Calculated properties

c-BN, pair made of a C dopant on a B site and an O dopant on a N site, charge -1, spin 1/2, about Cs symmetry, nucleus: B with 4 N at 1.55 to 1.61 Å, 2.6 Å from the atom with the most spin, mean of 2 alike / DD-PBE0 on HSE06 geometries / isotropic ¹¹B hyperfine coupling a 19.7 MHz / axial ¹¹B hyperfine coupling b (A∥ = a + 2b) 2.21 MHz / quadrupole coupling eQVzz/h of ¹¹B 0.43 MHz / net spin on the atom (in its Voronoi cell) 0.017 electrons